Formula & Case & Method & Remark & Result \\
\hline
splitting of the Ge-Ge bond by aqueous F⁻ in the Ge(GeH3)(OH)2-GeH3 cluster representing germanium & 4 further explicit waters, etchant at 1 mol/L, associative path & ωB97M-V/SMD//B3LYP-D4 & this method missed its lab check & Gibbs free energy of association of the separated reactants into the reactant complex at 25 °C 21.2 kJ/mol; Gibbs free energy of the first transition state (Ge-F bond formation) relative to the separated reactants at 25 °C 43.1 kJ/mol; relative Gibbs energy of intermediate 1 (adduct, 25 °C, separated reactants = 0) 34.0 kJ/mol; free energy of the second transition state (Ge–Ge bond breaking) with respect to the isolated reactants at 25 °C 101.6 kJ/mol; Gibbs energy of the 2nd intermediate with respect to the infinitely separated reactants at 25 °C (bond ruptured, new group attached to the centre) 93.7 kJ/mol; Gibbs free energy of TS3 (H transfer) relative to the separated reactants at 25 °C 110.2 kJ/mol \\
aqueous oxidation of the Si-H bond of SiH-H on an edge of a ten-atom cage cut from silicon and capped with H, as on a (100) face (a cluster model of silicon) by ClO⁻ & 3 further explicit waters, etchant at 1 mol/L, multistep oxidation & r²SCAN-D4/SMD//B3LYP-D4 & this method missed its lab check & Gibbs free energy of association of the separated reactants into the reactant complex at 25 °C 38.3 kJ/mol; ΔG of the adduct intermediate with respect to the separate reactants at 25 °C 45.0 kJ/mol; relative free energy of the second TS (reference: separated reactants), H–O bond forming as the Si–H and O–Cl bonds break, 25 °C 43.0 kJ/mol; Gibbs free energy of the product complex relative to the separated reactants at 25 °C -363.3 kJ/mol \\
the aqueous oxidation of the Ge-Ge bond of GeH2(OH)-GeH3 (a cluster model of germanium) by H2SO5 & 3 further explicit waters, etchant at 1 mol/L, its parts already together, multistep oxidation & LC-ωPBE-D3(BJ)/SMD//B3LYP-D4 & this method missed its lab check & Gibbs free energy of association of the separated reactants into the reactant complex at 25 °C 1.2 kJ/mol; Gibbs free energy of the first transition state (Ge-O bond formation) relative to the separated reactants at 25 °C 22.2 kJ/mol; relative Gibbs energy of intermediate 1 (adduct, 25 °C, separated reactants = 0) 18.1 kJ/mol; ΔG‡(TS2, H transfer) measured from the separated reactants at 25 °C 19.8 kJ/mol; relative Gibbs energy of the adduct INT2 (25 °C, separated reactants as zero) 10.5 kJ/mol; Gibbs energy of the third transition state relative to the separated reactants (2 Ge-O bonds form, Ge-Ge breaks, O-O breaks and H transfer, 25 °C) 138.1 kJ/mol \\
aqueous reaction of water with the In2O3 model cluster InF2(H2O)-OIn(OH)2(H2O) that breaks the In–O bond & 3 further explicit waters, in pure water, hydrolysis & ωB97M-V/C-PCM//B3LYP-D4 & this method missed its lab check; includes the metal's uptake of water; the metal may hold too few waters; forms with a further bridge, which can be much lower, were left out & Gibbs free energy of association of the separated reactants into the reactant complex at 25 °C -99.8 kJ/mol; relative Gibbs free energy of the In–O cleavage TS at 25 °C (separated reactants = 0) -52.5 kJ/mol; Gibbs free energy of the product complex relative to the separated reactants at 25 °C -72.6 kJ/mol \\
H3PO4-mediated Si–N bond breaking with H3O⁺ participation in the Si(NHSiH3)(OH)2-NHSiH3 cluster model of SiN_x in aqueous media & 3 further explicit waters, etchant at 1 mol/L, its parts already together, associative path & ωB97M-V/C-PCM//B3LYP-D4 & this method missed its lab check & Gibbs free energy of association of the separated reactants into the reactant complex at 25 °C 21.2 kJ/mol; Gibbs free energy of the first transition state (Si-O bond formation) relative to the separated reactants at 25 °C 24.7 kJ/mol; relative Gibbs energy of intermediate 1 (adduct, 25 °C, separated reactants = 0) 6.2 kJ/mol; relative Gibbs energy of the adduct INT2 (25 °C, separated reactants as zero) 2.7 kJ/mol; Gibbs free energy of TS2 (Si–N bond cleavage) relative to the separated reactants at 25 °C 21.0 kJ/mol; Gibbs free energy of the product complex relative to the separated reactants at 25 °C -45.9 kJ/mol \\
the aqueous cleavage of the Mo-N bond of MoO2(OH)-NHMoO2OH (a cluster model of the oxidised surface of a nitride of Mo) by HF & 3 further explicit waters, etchant at 1 mol/L, a path on which the metal first binds the new group & PBE0-D3(BJ)/SMD//B3LYP-D4 & this method missed its lab check; includes the metal's uptake of water; the metal may hold too few waters; forms with a further bridge, which can be much lower, were left out & Gibbs free energy of association of the separated reactants into the reactant complex at 25 °C 9.4 kJ/mol; ΔG‡(TS1) vs. separated reactants (Mo–F formation + H transfer, 25 °C) 14.6 kJ/mol; ΔG of the intermediate vs. separated reactants (bond intact, new ligand other than H2O on the metal, 25 °C) -25.3 kJ/mol; Gibbs free energy of TS2 (Mo–N bond cleavage) relative to the separated reactants at 25 °C -10.4 kJ/mol; Gibbs free energy of the product complex relative to the separated reactants at 25 °C -78.8 kJ/mol \\
aqueous AlCl2(H2O)-OAl(OH)2(H2O) + OH⁻ reaction (Al–O cleavage, Al2O3 cluster model) & 3 further explicit waters, etchant at 1 mol/L, hydrolysis & PBE0-D3(BJ)/SMD//B3LYP-D4 & this method missed its lab check; includes the metal's uptake of water; the metal may hold too few waters; forms with a further bridge, which can be much lower, were left out & Gibbs free energy of association of the separated reactants into the reactant complex at 25 °C -61.1 kJ/mol; relative Gibbs free energy of the Al–O cleavage TS at 25 °C (separated reactants = 0) -45.2 kJ/mol; Gibbs free energy of the product complex relative to the separated reactants at 25 °C -59.3 kJ/mol \\
Si–O bond cleavage in Si(OSiH3)(OH)2-OSiH3 (a cluster model of SiO2) by H3PO4 in aqueous solution & 2 further explicit waters, etchant at 1 mol/L, associative path & PBE0-D3(BJ)/SMD//B3LYP-D4 & this method missed its lab check & Gibbs free energy of association of the separated reactants into the reactant complex at 25 °C 14.8 kJ/mol; Gibbs free energy of the first transition state (Si-O bond formation) relative to the separated reactants at 25 °C 43.9 kJ/mol; relative Gibbs energy of intermediate 1 (adduct, 25 °C, separated reactants = 0) 37.2 kJ/mol; ΔG‡(TS2, H transfer) measured from the separated reactants at 25 °C 64.4 kJ/mol; relative Gibbs energy of the adduct INT2 (25 °C, separated reactants as zero) 60.0 kJ/mol; Gibbs free energy of the product complex relative to the separated reactants at 25 °C 15.4 kJ/mol \\